Crystal; System; Method; Remark; Dissociation energy at 0 K [eV]
gas-phase dissociation CF3CH2CHF2⁺ → CHF2CH2⁺ (rearranged) + CF3; parent molecule: 1,1,1,3,3-pentafluoropropane; ωB97M-V//ωB97X-D3(BJ); "not checked against measurements; the ion is at best metastable"; -0.22
the gas-phase dissociation NbCl5(PH3)⁺ (in loosely held pieces) → NbCl4(PH3)⁺ + Cl; -; ωB97M-V//ωB97X-D3(BJ); "not checked against measurements; DFT may falsely share the charge between the ion's pieces"; 1.07
gas-phase dissociation Pd(acac)⁺ → Pd + acac⁺ (rearranged); acac: acetylacetonato; ωB97M-V//ωB97X-D3(BJ); not checked against measurements; 3.01
unimolecular decomposition GeF3(NH2)⁻ → NH2 + GeF3⁻ in vacuum; -; ωB97M-V//ωB97X-D3(BJ); not checked against measurements; 0.79
the gas-phase dissociation C2F6⁻ (much stretched) → C2F5 + F⁻; parent molecule: hexafluoroethane; ωB97M-V//ωB97X-D3(BJ); "not checked against measurements; the ion is at best metastable"; 1.09
the gas-phase dissociation RuMe4⁻ → RuMe3⁻ + CH3; -; ωB97M-V//ωB97X-D3(BJ); not checked against measurements; 2.10
gas-phase bond cleavage in GaFI2⁻ yielding GaI2 + F⁻; -; ωB97M-V//ωB97X-D3(BJ); not checked against measurements; 3.75
gas-phase dissociation MgH(tBu)⁺ → MgH + tBu⁺; -; ωB97M-V//ωB97X-D3(BJ); not checked against measurements; 1.46
gas-phase dissociation HfCl4(NCMe)⁺ → HfCl3(NCMe)⁺ + Cl; NCMe: acetonitrile; ωB97M-V//ωB97X-D3(BJ); not checked against measurements; 0.92
gas-phase dissociation ZnEt2(NMe3)⁺ → ZnEt(NMe3)⁺ + C2H5; -; ωB97M-V//ωB97X-D3(BJ); not checked against measurements; 0.54
Sc + I⁻ dissociation channel of gas-phase ScI⁻; -; ωB97M-V//ωB97X-D3(BJ); not checked against measurements; 1.30
gas-phase dissociation EtOH⁺ → CH3CHOH + H⁺; parent molecule: ethanol; ωB97M-V//ωB97X-D3(BJ); not checked against measurements; 7.25
gas-phase F-loss channel [SeO2F2]⁺ → [SeO2F]⁺ (isomerized) + F; -; ωB97M-V//ωB97X-D3(BJ); not checked against measurements; 1.38
SF4 + O⁺ dissociation channel of isolated SOF4⁺; -; ωB97M-V//ωB97X-D3(BJ); not checked against measurements; 5.22
gas-phase F-loss channel [CH3CHF2]⁺ → [CH3CHF]⁺ + F; parent molecule: 1,1-difluoroethane; ωB97M-V//ωB97X-D3(BJ); not checked against measurements; 1.41
the gas-phase dissociation GaCl(OiPr)⁺ → GaCl + OiPr⁺ (rearranged); -; ωB97M-V//ωB97X-D3(BJ); "not checked against measurements; the ion is at best metastable"; -0.43